Computed values

We ran ωB97X-D3(BJ) on the gas-phase reaction of Co(CO)3 with CH3CH2I giving the oxidative-addition product Co(C2H5)I(CO)3 (remark: the path may end in a higher isomer of the product) and found that its ΔrS(298 K, 1 bar) is -161.7 J/(mol K) and its reaction zero-point energy change ΔE_ZPE is 2.7 kJ/mol.